{"formula": "BaMg11Zn", "sg": "P-1", "case": "neutral Mg vacancy (next to 2 Ba, 9 Mg and 1 Zn), 26-atom cell, from the pure elements", "xc": "DFT-PBEsol", "defect formation enthalpy ΔH_f [eV]": 0.93}
{"formula": "Co1 Cu1", "sg": "#166", "case": "(10-11) surface, 6.4 Å thick", "xc": "HISS", "remark": "doubtful: the run may have ended in a false, metastable or unconverged electronic or spin state", "total magnetic moment per atom [Bohr magnetons per atom]": 0.99}
{"formula": "Bi1 Cl6 Y1", "sg": "#5", "case": "S at the Cl position (site 2 of 3), sublattice concentration 1/24", "xc": "DD-r2SCANH", "theoretical HOMO-LUMO gap [eV]": 3.495, "total magnetic moment per cell [μ_B]": 1, "maximum spin magnetic moment on a single atom [μ_B]": 0.776}
{"formula": "Ge1 Pd5 Pt1 Si2", "sg": "#38", "case": "(010) surface, 5.6 Å thick", "xc": "HSE12s", "theoretical band gap E_g [eV]": 0.00}